Calculated properties

Task: estimate the PBE0-D3(BJ)/SMD//B3LYP-D4 result for Si-H bond cleavage in Si(SiH3)(SnH3)(OH)-H (SiGeSn cluster model) by aqueous OH⁻ (3 extra explicit H2O, [etchant] = 1 M, associative pathway) (remark: this method missed its lab check; in ωB97M-V/SMD it lies below a neighboring minimum, so is no barrier from that side).
Answer: G_rel of the 3rd TS (H transfer, T = 25 °C, zero at separated reactants) 12.8 kJ/mol